DFT results

| formula | symmetry | system | functional | remark | result |
|---|---|---|---|---|---|
| CuAl7 | P1, triclinic | neutral missing Cu atom, copper-rich, 32 atoms/cell | HSE | doubtful: it includes the strain energy of another functional's geometry | formation energy 0.90 eV |
| Zr2CrN3 | Immm | - | OFR2 | - | magnetic moment 0.42 μB/atom |